{"compound": "indium gallium zinc oxide InGaZnO4", "space_group": "P2/m, no. 10", "system": "vacancy-Ga pair (VIn–GaZn), Ga and Zn ordered in rows, charge -1, spin 1/2, on the In site with 6 O at a mean 2.19 Å, about Cs symmetry, nucleus: O with 1 Zn at 2.02 Å and 2 In at 2.22 to 2.23 Å, with the most spin", "method": "DFT-HSE06", "p-orbital spin population in the atom's PAW sphere [electrons]": 0.725}
{"compound": "monoclinic O2Zr", "space_group": "P21/c, no. 14", "system": "Ge substitutional on Zr (GeZr), charge -1, spin 1/2, about C1 symmetry, nucleus: O with 3 Zr at 2.08 to 2.19 Å, 2.57 Å from the atom with the most spin", "method": "DFT-HSE06", "remark": "this charge is never the stable one", "p-orbital spin population in the atom's PAW sphere [electrons]": 0.023}
{"compound": "monoclinic HfO2", "space_group": "P21/c", "system": "interstitial H next to interstitial O, charge 0, spin 1/2, about C1 symmetry, nucleus: O with 1 O at 2.02 Å, 3 Hf at 2.18 to 2.19 Å and 1 H at 2.28 Å, with the most spin", "method": "DFT-HSE06", "remark": "this charge is never the stable one", "p-orbital spin population in the atom's PAW sphere [electrons]": 0.587}
{"compound": "anatase (O2Ti)", "system": "vacancy-Al pair (VO–AlTi), charge +2, spin 1/2, about C1 symmetry, nucleus: O with 3 Ti at 2.05 to 2.23 Å, with the most spin", "method": "DFT-HSE06", "remark": "the defect's images may have set the spin's place", "p-orbital spin population in the atom's PAW sphere [electrons]": 0.701}
{"compound": "ordered Hf0.5Zr0.5O2", "space_group": "Pc, no. 7", "system": "Ti substitutional on Hf (TiHf), polar orthorhombic phase, Hf and Zr in alternate (001) planes, charge -2, spin 1, about C1 symmetry, nucleus: O with 1 Zr at 2.03 Å, 1 Hf at 2.06 Å and 1 Ti at 2.15 Å, 2.15 Å from the atom with the most spin", "method": "DFT-HSE06", "p-orbital spin population in the atom's PAW sphere [electrons]": -0.004}
{"compound": "β-Ga2O3", "space_group": "C2/m, no. 12", "system": "Ga vacancy (VGa), charge +1, spin 1, on the Ga site with 4 O at a mean 1.84 Å, about C1 symmetry, nucleus: O with 1 O at 1.31 Å and 1 Ga at 2.17 Å, 6.56 Å from the atom with the most spin", "method": "DFT-HSE06", "remark": "a lower, rearranged state exists; the state is in doubt", "p-orbital spin population in the atom's PAW sphere [electrons]": 0.481}
{"compound": "β-N4Si3", "space_group": "P63/m, no. 176", "system": "O-C pair (O_i–C_N), charge +2, spin 1/2, on the N site with 3 Si at a mean 1.73 Å, about C1 symmetry, nucleus: N with 1 C at 1.46 Å and 3 Si at 1.92 to 1.94 Å, 1.46 Å from the atom with the most spin", "method": "DFT-HSE06", "p-orbital spin population in the atom's PAW sphere [electrons]": 0.005}
{"compound": "α-Al2O3", "space_group": "R-3c", "system": "La on Al's site, charge +1, spin 1/2, about C1 symmetry, nucleus: O with 4 Al at 1.86 to 1.98 Å, 2.59 Å from the atom with the most spin", "method": "DFT-HSE06", "p-orbital spin population in the atom's PAW sphere [electrons]": 0.021}